Calculated properties

indium zinc oxide (amorphous, 1 In per 2 Zn), In atom (bonded to 6 O; 3.75 Å from the defect) at an O vacancy holding one H (charge -1; as H on metal; the missing O was bonded to 4 In; nearest metals In at 1.9 Å, In at 2.2 Å, In at 2.3 Å, In at 2.7 Å and Zn at 2.9 Å); DFT (r2SCAN) (remark: such values missed their lab check, which had only other elements; a learned potential made the glass; it may ionize in a larger cell; metals trap two of the electrons, and in HSE06 such forms are almost never as stable as charge +1); quadrupole coupling C_Q of ¹¹⁵In: -90 MHz; field-gradient asymmetry η: 0.23
NH3 adsorbed on bare Ti(0001), coverage 0.84 per nm², intact; rev-vdW-DF2 (remark: the same calculation in r2SCAN+rVV10 missed its lab check; the program warned about an electronic state); adsorption energy (negative if bound): -1.25 eV
Ba-doped SrTiO$_{3}$ perovskite (1 Ba replacing Sr per 4 f.u.), (110) film clamped to the lattice of SrRuO3, space group Pm, pseudocubic axes a ≤ b; r²SCAN+rVV10 (remark: this method missed its lab check; functionals give different space groups; for one orientation of the dopants; the cell is polar, so this may be a frozen ferroelectric's response; r2SCAN+rVV10 missed a lab check of how strain shifts anatase's soft mode; omits the quantum motion that keeps real SrTiO3 non-polar); soft-mode frequency along a: 107 cm-1; soft-mode frequency along b: 107 cm-1; soft-mode frequency along c: 63 cm-1; soft-mode share of the ionic permittivity along a: 0.29; soft-mode share of the ionic permittivity along b: 0.29; soft-mode share of the ionic permittivity along c: 0.97
gaseous CBr2, name: dibromomethylene; r²SCAN-D4//ωB97X-D3(BJ) (remark: this method's mean absolute error is over its lab check's limit); vertical ionization energy: 9.31 eV
Zr5Sn3S (space group P63/mcm), r2SCAN structure; r²SCAN + Boltzmann transport with a constant mean free path (remark: this method missed its lab check; a component's sign depends on the scattering that is assumed; the bands' parts of the mean Hall coefficient nearly cancel, so unequal scattering could change even its sign; so anisotropic that a polycrystal's value can lie far from the mean); ordinary weak-field Hall coefficient at 295 K (negative if electron-like) (field along a): -0.376 ×10⁻¹⁰ m³/C; ordinary weak-field Hall coefficient at 295 K (negative if electron-like) (field along c): 1.67 ×10⁻¹⁰ m³/C; ordinary weak-field Hall coefficient at 295 K (negative if electron-like) (averaged over directions): 0.307 ×10⁻¹⁰ m³/C
Ru(0001) (clean) vs. a-SiO$_{2}$ (4.1 OH nm⁻²), initial uptake of bis(cyclopentadienyl)ruthenium after the inhibitor butylphosphonic acid (100 Pa; a full layer wherever it stays), precursor partial pressure 10 Pa; transition-state theory on r²SCAN+rVV10 (no better than guessing on published processes) (remark: this method missed its lab check on sticking probabilities; first steps on ideal surfaces, not a film's selectivity; one patch of a glass that a learned potential made; the slab has a lower form; this approach missed its lab check on selectivity; uptake on Ru(0001) is rough); log10 of the uptake rate on Ru(0001) over that on SiO2 (150 °C): -30.8; log10 of the uptake rate on Ru(0001) over that on SiO2 (250 °C): -24.8
CH$_{3}$CH$_{2}$CH$_{2}$CH$_{3}$(ads) on NbSi$_{2}$(10$\bar{1}$2) with Si termination; rev-vdW-DF2; C-C bond length within the adsorbate: 1.53 Å
Ti_Zr in a stack of (010)-oriented m-ZrO$_{2}$ between (001)-oriented TiN electrodes, distance to the outermost electrode plane 2.0 Å, interface 1, neighbours: 1 N, 6 O, sheet density 9.2×10¹³ cm⁻²; DFT-PBEsol (remark: one site in one model; not checked against measurements); formation energy at the electrode's Fermi level (against hcp Ti and hcp Zr): 1.29 eV